First-principles data

Task: estimate the r²SCAN result for Cu2In2Hf3Se8 in C2/m.
Answer: energy separation between the two highest valence bands 0.00 eV

Task: estimate the r²SCAN+rVV10 result for Ag2ZrTe3 in C2/m.
Answer: energy separation between the two highest valence bands 0.05 eV

Task: estimate the r²SCAN+rVV10 result for LiTlAg2Br6 in R3.
Answer: energy separation between the two highest valence bands 0.00 eV

Q: What does r²SCAN give for Rb4CeO4 in P-1?
A: The energy separation between the two highest valence bands is 0.00 eV.

Q: What does r²SCAN+rVV10 give for Na3PrNd2Te6 in C2/m?
A: The energy separation between the two highest valence bands is 0.00 eV.

Task: estimate the r²SCAN+rVV10 result for C4H14Na2O9S4 in Pc.
Answer: energy separation between the two highest valence bands 0.00 eV

Q: What does r²SCAN+rVV10 give for Ca2SeBr2 in P-3m1?
A: The energy separation between the two highest valence bands is 0.00 eV.

Task: estimate the r²SCAN result for Sr2BN2H in Pnma.
Answer: energy separation between the two highest valence bands 0.06 eV

Task: estimate the r²SCAN+rVV10 result for C4H4N8O2 in P21/c.
Answer: energy separation between the two highest valence bands 0.00 eV

Q: What does r²SCAN give for Ba2BN2Cl in R-3m?
A: The energy separation between the two highest valence bands is 0.01 eV.

Q: What does r²SCAN+rVV10 give for KLi2(OH)3 in P2_1/m?
A: The energy separation between the two highest valence bands is 0.00 eV.

Task: estimate the r²SCAN+rVV10 result for Bi2Ge2Te5 in R3m.
Answer: energy separation between the two highest valence bands 0.49 eV

Q: What does r²SCAN give for Dy2Te4O11 in C2/c?
A: The energy separation between the two highest valence bands is 0.15 eV.

Task: estimate the r²SCAN result for pyrochlore Y2Hf2O7 in Fd-3m.
Answer: energy separation between the two highest valence bands 0.00 eV

Q: What does r²SCAN+rVV10 give for RbBa2PaS5 in Immm?
A: The energy separation between the two highest valence bands is 0.35 eV.

Task: estimate the r²SCAN result for NaMgCl3 in R-3.
Answer: energy separation between the two highest valence bands 0.00 eV